We ran r2SCAN meta-GGA on normal spinel manganese gallate (remark: not the ground state; doubtful) and found that its hole effective mass (harmonic mean over directions) is 1.360 m₀. When MgZn6Se7 (R3m) (+1.6% biaxial strain in the (0001) plane) is calculated with PBE+D3(BJ), the hole effective mass (harmonic mean over directions) is 0.299 m₀. When gallium phosphate (I-4) (+2.4% axial strain in the [110] direction) is calculated with rSCAN (remark: doubtful), the hole effective mass (harmonic mean over directions) is 4.835 m₀. When MgCd2ZnO4 (P3m1) is calculated with DFT (PBE), the hole effective mass (harmonic mean over directions) is 0.347 m₀. We ran revPBE on ordered Ge0.5Si2.5N4 (Pm) (+1.5% isotropic strain within the (001) plane) and found that its hole effective mass (harmonic mean over directions) is 1.037 m₀. We ran DFT (PBEsol) on PbCdTe2 (P3m1) and found that its hole effective mass (harmonic mean over directions) is 0.510 m₀. When anti-Ruddlesden-Popper Ca4Sb2O (I4/mmm) (+0.8% isotropic strain within the (001) plane) is calculated with DFT (PBEsol), the hole effective mass (harmonic mean over directions) is 0.302 m₀, the E_strained − E_unstrained is 1.050 meV per atom and the mean biaxial stress (tension positive) is 0.916 GPa. When a freestanding sheet of SnSSe is calculated with DFT (PBE), the hole effective mass (harmonic mean over directions) is 0.363 m₀.